Computed values

With optB88-vdW//rev-vdW-DF2, we obtain for the gas–solid reaction 1 TiF$_{4}$(g) + 16/3 SiH$_{4}$(g) → 1 TiSi$_{2}$(s) + 1/3 SiHF$_{3}$(g) + 3 SiH$_{3}$F(g) + 6 H$_{2}$(g) (remark: this method missed its lab check, putting depositions too far uphill) a ΔE$_{el}$ for the reaction of -0.55 eV, a Δ$_{r}$G at 200 °C, p$_{i}$ = 1 bar for every gas of -2.13 eV, a Δ$_{r}$G at 300 °C, p$_{i}$ = 1 bar for every gas of -2.44 eV and a Δ$_{r}$G at 400 °C, p$_{i}$ = 1 bar for every gas of -2.76 eV.